DFT results

Crystal; Symmetry; System; lab value; Method; Calculated band gap [eV]
lithium gallium oxide (LiGaO2); P4/mmm, #123; -0.8% uniaxial strain along [001]; unstrained LiGaO2 (Pna21): band gap = 5.2 eV; LDA; 1.64
AuAlZr2O6; Pmm2, #25; at 5 GPa; -; HSE06@PBE; 2.09
Sc3InAlN5; R3m, #160; +1% uniaxial strain along [1-100]; -; PBE; 0.90
Ge3Sn2SiN8; Pm, #6; -; -; PBEsol+D3(BJ); 1.51